First-principles data

compound & case & theory & remark & result \\
\hline
amorphous Al2O3 with 7.2 OH per nm² & reaction O-H* + MoO2Cl2 → O-MoO2Cl* + HCl at a full inhibitor layer of butyltrihydroxysilane (bound by Si(nBu)(OH)3 + OH* → SiC4H11O3* + H2O; 3.6 per nm²), less one molecule per cell,, 1.11 nm² cell, gas at 10 Pa & transition-state theory on optB88-vdW//r²SCAN+rVV10 & not checked against measurements; an unconfirmed saddle; one patch of a glass that a learned potential made; the separated products may be too high; the slab has a lower form; with estimated vibrations & log10(net TOF / s⁻¹) at 250 °C, without competing reactions 4.2; log10(net TOF / s⁻¹) at 400 °C, without competing reactions 4.1; log10(net TOF / s⁻¹) at 550 °C, without competing reactions 3.8 \\
O-precovered Mo(110) (θ = 0.5 ML, threefold hollows, 2×1 structure) & reaction H2 → H* + H* (with one H going to the surface's O), 1.12 nm² periodic slab, gas held at 10 Pa & transition-state theory on optB88-vdW//r²SCAN+rVV10 & r2SCAN+rVV10 missed its lab check on barriers; the product can fall back, so it assumes a further step that takes 1 s; with estimated vibrations & log10(net TOF / s⁻¹) at 150 °C, without competing reactions -9.9; log10(net TOF / s⁻¹) at 250 °C, without competing reactions -10.1; log10(net TOF / s⁻¹) at 350 °C, without competing reactions -10.2; log10(net TOF / s⁻¹) at 450 °C, without competing reactions -10.3 \\
hydroxylated monoclinic ZrO$_{2}$ ($\bar{1}$11) surface with a bridging OH density of 4.5 nm⁻² & reaction butanal → C4H8O* (in which its C bonds to the surface's O), 1.33 nm² periodic slab, gas held at 10 Pa & transition-state theory on HSE06-D3(BJ)//r²SCAN+rVV10 & r2SCAN+rVV10 missed its lab check on sticking probabilities; a higher saddle may lie on the way; includes a rearrangement of the surface; no saddle was found; the product can fall back, so it assumes a further step that takes 1 s & log10(net TOF / s⁻¹) at 150 °C, without competing reactions 2.2; log10(net TOF / s⁻¹) at 250 °C, without competing reactions -1.0; log10(net TOF / s⁻¹) at 350 °C, without competing reactions -3.2; log10(net TOF / s⁻¹) at 450 °C, without competing reactions -4.8 \\
non-crystalline SiO$_{2}$ with 4.1 surface OH groups per square nanometer & reaction O-[C3H9Si]* + MoCp2H2 → O-MoH(C5H5)2* + [C3H9Si]H (MoCp2H2 = bis(cyclopentadienyl)dihydridomolybdenum) at a full inhibitor layer of (dimethylamino)trimethylsilane (bound by SiMe3(NMe2) + H* → SiC3H9* + C2H7N; 2.8 per nm²), 1.45 nm² periodic slab, gas held at 10 Pa & transition-state theory on ωB97M-V//r²SCAN+rVV10 & not checked against measurements; a spectator ligand has slipped on or left its metal; one patch of a glass that a learned potential made; the slab has a lower form; with estimated vibrations & log10(net TOF / s⁻¹) at 150 °C, without competing reactions -36.4; log10(net TOF / s⁻¹) at 250 °C, without competing reactions -29.5; log10(net TOF / s⁻¹) at 350 °C, without competing reactions -24.8 \\
amorphous Si3N4 with 4.3 NH2 and 4.3 NH per nm² & reaction N-H* + HfCp(NMe2)3 → N-Hf(C5H5)(NMe2)2* + HNMe2 (HfCp(NMe2)3 = (cyclopentadienyl)tris(dimethylamido)hafnium) at a full inhibitor layer of butyltrihydroxysilane (bound by Si(nBu)(OH)3 + NH2* → SiC4H11O3* + NH3; 3.4 per nm²), less one molecule per cell,, 1.16 nm² cell, gas at 10 Pa & transition-state theory on r²SCAN+rVV10 & not checked against measurements; an unconfirmed saddle; its edge-sharing tetrahedra may be unusually reactive; one patch of a glass that a learned potential made; the reference layer relaxed to a lower form; the slab has a lower form; with estimated vibrations & log10(net TOF / s⁻¹) at 150 °C, without competing reactions -18.9; log10(net TOF / s⁻¹) at 250 °C, without competing reactions -16.1; log10(net TOF / s⁻¹) at 350 °C, without competing reactions -14.2 \\
bare Ru(0001) surface & reaction [C3H9OSi]* + Hf(NMe2)4 → NMe2* + [C3H9OSi]Hf(NMe2)3* (Hf(NMe2)4 = tetrakis(dimethylamido)hafnium) at a full inhibitor layer of methoxytrimethylsilane (bound by SiMe3(OMe) → SiC4H11O* + ½ H2; 2.5 per nm²), less one molecule per cell,, 1.57 nm² periodic slab, gas held at 10 Pa & transition-state theory on r²SCAN+rVV10 & not checked against measurements; from a constrained structure, not a true saddle; the product can fall back, so it assumes a further step that takes 1 s; with estimated vibrations & log10(net TOF / s⁻¹) at 150 °C, without competing reactions -11.3; log10(net TOF / s⁻¹) at 250 °C, without competing reactions -11.8; log10(net TOF / s⁻¹) at 350 °C, without competing reactions -13.1 \\
bare W(110) surface & reaction Hf(NEtMe)4 → Hf(NEtMe)3* + NEtMe* (Hf(NEtMe)4 = tetrakis(ethylmethylamido)hafnium) at a full inhibitor layer of ethanol (bound by EtOH → C2H5O* + ½ H2; 6.7 per nm²), 1.48 nm² periodic slab, gas held at 10 Pa & transition-state theory on optB88-vdW//r²SCAN+rVV10 & not checked against measurements; from a constrained structure, not a true saddle; the final products' energy is unknown; the inhibitors move aside, over an unknown barrier; with estimated vibrations & log10(net TOF / s⁻¹) at 150 °C, without competing reactions -64.2; log10(net TOF / s⁻¹) at 250 °C, without competing reactions -53.3; log10(net TOF / s⁻¹) at 350 °C, without competing reactions -45.8 \\
non-crystalline TiO$_{2}$ with 4.1 surface OH groups per square nanometer & reaction O-H* + Hf(NMe2)4 → O-Hf(NMe2)3* + HNMe2 (Hf(NMe2)4 = tetrakis(dimethylamido)hafnium) at a full inhibitor layer of bis(dimethylamino)dimethylsilane (bound by SiMe2(NMe2)2 + H* → SiC4H12N* + C2H7N; 2.0 per nm²), less one molecule per cell,, 1.46 nm² periodic slab, gas held at 10 Pa & transition-state theory on r²SCAN+rVV10 & not checked against measurements; an unconfirmed saddle; one patch of a glass that a learned potential made; with estimated vibrations & log10(net TOF / s⁻¹) at 150 °C, without competing reactions 2.4; log10(net TOF / s⁻¹) at 250 °C, without competing reactions 3.8; log10(net TOF / s⁻¹) at 350 °C, without competing reactions 2.7 \\
bare Cu(111) & reaction Ru(EtCp)2 → C14H17Ru* + H* (by C-H scission; Ru(EtCp)2 = bis(ethylcyclopentadienyl)ruthenium) at a full inhibitor layer of 1-hexyne (bound by BuCCH → C6H9* + ½ H2; 6.1 per nm²), less one molecule per cell,, 1.48 nm² cell, gas at 10 Pa & transition-state theory on r²SCAN+rVV10 & not checked against measurements; assumes that the H is carried off; the inhibitors move aside, over an unknown barrier; with estimated vibrations & log10(net TOF / s⁻¹) at 150 °C, without competing reactions -18.5; log10(net TOF / s⁻¹) at 250 °C, without competing reactions -15.1; log10(net TOF / s⁻¹) at 350 °C, without competing reactions -12.7 \\
non-crystalline HfO$_{2}$ with 6.7 surface OH groups per square nanometer & reaction O-H* + HfCl4 → O-HfCl3* + HCl at a full inhibitor layer of butylphosphonic acid (bound by BuPO3H2 + OH* → PC4H10O3* + H2O; 3.3 per nm²), less one molecule per cell,, 1.19 nm² periodic slab, gas held at 10 Pa & transition-state theory on r²SCAN+rVV10 & not checked against measurements; an unconfirmed saddle; one patch of a glass that a learned potential made; with estimated vibrations & log10(net TOF / s⁻¹) at 150 °C, without competing reactions 4.2; log10(net TOF / s⁻¹) at 250 °C, without competing reactions 4.1; log10(net TOF / s⁻¹) at 350 °C, without competing reactions 4.1 \\
bare TiN(100) & reaction [C2H3O2]* + Ru(EtCp)(dmpd) → dmpd* + [C2H3O2]Ru(EtCp)* (Ru(EtCp)(dmpd) = (2,4-dimethylpentadienyl)(ethylcyclopentadienyl)ruthenium) at a full inhibitor layer of acetic acid (bound by AcOH → C2H3O2* + ½ H2; 5.6 per nm²), less one molecule per cell,, 1.78 nm² cell, gas at 10 Pa & transition-state theory on r²SCAN+rVV10 & not checked against measurements; from a constrained structure, not a true saddle; the final products' energy is unknown; with estimated vibrations & log10(net TOF / s⁻¹) at 150 °C, without competing reactions -40.7; log10(net TOF / s⁻¹) at 250 °C, without competing reactions -33.2; log10(net TOF / s⁻¹) at 350 °C, without competing reactions -28.1 \\
bare Si(100) in the p(2×2) buckled-dimer reconstruction & reaction Ge2H6 → GeH2(GeH3)* + H*, 1.18 nm² periodic slab, gas held at 10 Pa & transition-state theory on r²SCAN+rVV10 & this method missed its lab check on sticking probabilities; a lower path may exist; with estimated vibrations & log10(net TOF / s⁻¹) at 150 °C, without competing reactions 4.3; log10(net TOF / s⁻¹) at 250 °C, without competing reactions 4.3; log10(net TOF / s⁻¹) at 350 °C, without competing reactions 4.2; log10(net TOF / s⁻¹) at 450 °C, without competing reactions 4.1 \\
non-crystalline Ta$_{2}$O$_{5}$ with 4.7 surface OH groups per square nanometer & reaction RuCpEt(CO)2 → Ru(C5H5)Et(CO)* + CO (RuCpEt(CO)2 = dicarbonyl(cyclopentadienyl)(ethyl)ruthenium), 1.27 nm² periodic slab, gas held at 10 Pa & transition-state theory on optB88-vdW//r²SCAN+rVV10 & r2SCAN+rVV10 missed its lab check on sticking probabilities; one patch of a glass that a learned potential made; the saddle may be that of another motion; the slab has a lower form; with estimated vibrations & log10(net TOF / s⁻¹) at 150 °C, without competing reactions -12.6; log10(net TOF / s⁻¹) at 250 °C, without competing reactions -10.3; log10(net TOF / s⁻¹) at 350 °C, without competing reactions -8.9; log10(net TOF / s⁻¹) at 450 °C, without competing reactions -7.9 \\